* BaCdSbF (space group P4/nmm, no. 129): HSE06@PBE calculated band-gap energy 0.84 eV